Compound  Symmetry  Case  Functional  Range of the isomer shifts of ⁵⁷Fe's sites [mm/s]  Quadrupole splitting of ⁵⁷Fe [mm/s]
As4 Fe3 Ni1  Pm  element: Fe  r2SCAN  0.02  0.52